{"formula": "Ga₃Ir₄MgSr₂", "sg": "P4̄m2", "xc": "r²SCAN", "elastic constant (C11) [GPa]": 168, "elastic constant (C12) [GPa]": 68.8, "elastic constant (C13) [GPa]": 98.8, "elastic constant (C33) [GPa]": 166, "elastic constant (C44) [GPa]": 43.8, "elastic constant (C66) [GPa]": 48.9}